Computed values

| Compound | Symmetry | Functional | Remark | Result |
|---|---|---|---|---|
| K3Cr(O2)4 | I-42m | DFT (r2SCAN) | - | electron density-of-states effective mass 6.6 m_e; effective conduction band density of states (300 K) 4.3e+20 cm⁻³; energy distance to the next-lowest conduction band with the same spin orientation 0.00 eV; separation between Ec↑ and Ec↓ 0.04 eV; valence-band hole effective mass 5.7 m_e; density of states effective mass of holes 7.6 m_e |
| CoSbO₂Br | P2₁/m | hybrid DFT (HSE06) | - | calculated band gap Eg 3.33 eV |
| CuIr₂Sr₂ | Immm | DFT (r2SCAN) | - | bare Drude plasma energy 4.04 eV; minimum unscreened plasma energy over polarizations 1.80 eV; lowest bulk plasmon energy 9.02 eV; solar absorptance αs (opaque) 50 %; visible light transmittance of a 10 nm film 35 %; hyperbolic bandwidth 0.21 eV |
| Pd2PtSi | Fmmm | DFT (r2SCAN) | - | average imaginary part of the interband relative permittivity (800–2500 nm) 42 |
| ZrSrP₂ | R3̄m | DFT (r2SCAN) | - | volume per atom 23.1 Å³ per atom |
| AlPtLa | P6̄2m | DFT (r2SCAN) | - | G 34.4 GPa; Young's modulus 92.2 GPa; Poisson's ratio ν 0.34; crystallographic density Dx 9.15 g/cm^3; bulk modulus (K) 91.9 GPa; universal anisotropy index (5G_V/GR + KV/KR − 6) 0.73 |
| Ba₃U₂O₁₉As₄ | C2/c | DFT (r2SCAN) | - | Bader partial charge averaged over Ba sites 1.71 e; Bader partial charge averaged over U sites 3.08 e; Bader partial charge averaged over As sites 2.80 e; Bader partial charge averaged over O sites -1.18 e |
| MgZrZn | P4mm | DFT (r2SCAN) | - | Drude plasma energy ħΩ_p 3.51 eV; square root of the mean-square Fermi velocity 4.18 ×10⁵ m/s; λ × ρ0 17.8 ×10⁻¹⁶ Ω m²; minimum plasma frequency 1.85 eV; maximum Drude plasma frequency 4.09 eV; figure of merit ρλ along the optimal transport axis 12.9 ×10⁻¹⁶ Ω m² |
| Zn₃Cu₂Ba | P6/mmm | DFT (r2SCAN) | - | real part of the dielectric constant at a wavelength of 633 nm -11; imaginary dielectric function ε2(633 nm) 14 |
| YPd3Zn2 | P63/mmc | DFT (r2SCAN) | - | real part of the dielectric constant at a wavelength of 633 nm -4.8; imaginary dielectric function ε2(633 nm) 8.1 |
| CaLa2Te3 | Immm | r²SCAN+rVV10 | - | reflectance at a wavelength of 450 nm 17 %; reflectance at a wavelength of 550 nm 12 %; reflectance at a wavelength of 633 nm 18 %; reflectance at a wavelength of 650 nm 19 % |
| Ni₂Mg₃Si₄ | C2/m | DFT (r2SCAN) | metallic, and in good metals electrons carry most of the heat | K/G 2.78; longitudinal sound velocity 6.32 km/s; sound velocity vT (shear mode) 3.12 km/s; average elastic wave velocity vm 3.50 km/s; T_Debye 419 K; minimum phonon thermal conductivity 1.1 W/(m K) |
| CuCo₂La₃ | P2₁/c | DFT (r2SCAN) | - | Bader partial charge averaged over La sites 1.02 e; Bader partial charge averaged over Co sites -1.09 e; Bader partial charge averaged over Cu sites -0.86 e |
| Pd7SnGe2 | I4/mmm | DFT (r2SCAN) | - | interband contribution to ε2 at 3 eV 10; interband contribution to ε2 at 5 eV 6.4 |
| K2Cu2Cl7 | P-1 | r²SCAN+rVV10 | - | absolute value of eQV_zz/h at the copper nucleus 66.8 MHz; highest nuclear quadrupole resonance frequency of copper 33.4 MHz |
| Pu₂BiNa₃S₆ | C2/m | DFT (r2SCAN) | - | electric field gradient Vzz at Bi -5.62 ×10²¹ V/m²; η of the EFG at Bi 0.06; absolute value of eQV_zz/h at the bismuth nucleus 57.3 MHz; highest nuclear quadrupole resonance frequency of bismuth 9.55 MHz |
| GaAg₅Y₆ | Cmmm | DFT (r2SCAN) | - | 4p orbital population per Ga atom (occupied states) 2.7; occupied Ga 4p band centre relative to EF -1.83 eV |
| CaMgZnGa2 | I-4m2 | DFT (r2SCAN) | - | smallest gallium–gallium separation d_min 2.46 angstrom; minimum Mg–Ga interatomic distance 2.67 angstrom; minimum Zn–Ga interatomic distance 2.67 angstrom; minimum Ca–Ga interatomic distance 3.24 angstrom |
| GaMn₃Ti₂ | P6₃/mmc | DFT (r2SCAN) | - | smallest manganese–manganese separation d_min 2.41 angstrom; minimum Mn–Ga interatomic distance 2.51 angstrom; minimum Ti–Mn interatomic distance 2.90 angstrom |
| Mg₃₀CuBiO₃₂ | P4/mmm | DFT (r2SCAN) | - | volume per atom 9.6 Å³ per atom |
| Sn₂In₅Ca₄ | P2/m | DFT (r2SCAN) | - | volume-specific absorption cross-section σ_abs/V of a small sphere in H₂O (400–700 nm) 20 μm²/μm³; volume-specific absorption cross-section σ_abs/V of a small sphere in H₂O (700–1350 nm) 4.0 μm²/μm³ |
| ZnCoSrP | P4/nmm | r²SCAN+rVV10 | - | bare Drude plasma energy 5.02 eV; minimum unscreened plasma energy over polarizations 2.32 eV; lowest bulk plasmon energy 11.71 eV; localized surface plasmon resonance quality factor −ε1/ε2 at 633 nm 0.82; solar absorptance αs (opaque) 36 %; visible light transmittance of a 10 nm film 44 % |
| KBeF3 | P212121 | DFT (r2SCAN) | - | hole effective mass along [010] 9.7 m_e; m*h,a 18 m_e; c-axis hole effective mass 33 m_e |
| Y₃LaS₄ | Cmmm | DFT (r2SCAN) | - | elastic stiffness constant C11 154 GPa; elastic stiffness constant C12 28.8 GPa; elastic stiffness constant C13 104 GPa; elastic stiffness constant C22 229 GPa; elastic stiffness constant C23 28.1 GPa; elastic stiffness constant C33 153 GPa |